Simulation summary

reaction RuF2(CO)4(g) + e⁻ → RuF2(CO)3(g) + CO⁺(g) + 2e⁻
functional: r2SCAN-D4//ωB97X-D3(BJ)
remark: not checked against measurements
thermochemical threshold at 0 K: 14.83 eV